First-principles data

Crystal & System & Functional & Result \\
\hline
intermediate in the aqueous cleavage of the B-O bond of B(OH)F-OSi(OH)3 (a cluster model of borosilicate glass) by H2F3⁻ & 3 further explicit waters, etchant at 1 mol/L, associative path; at this point: adduct & ωB97M-V/SMD//B3LYP-D4 & B-O Wiberg bond order (bond to the leaving group) 0.80; intrinsic atomic orbital charge on the central B 1.01 e; intrinsic atomic orbital charge on the leaving O -0.92 e \\
first transition state in the aqueous cleavage of the B-O bond of B(OH)2-OSi(OH)3 (a cluster model of borosilicate glass) by water & 6 further explicit waters, in pure water, associative path; at this point: B-O forms & ωB97M-V/SMD//B3LYP-D4 & B-O Wiberg bond order (bond to the leaving group) 0.88; intrinsic atomic orbital charge on the central B 0.91 e; intrinsic atomic orbital charge on the leaving O -0.87 e; B-O Wiberg bond order (forming bond) 0.28 \\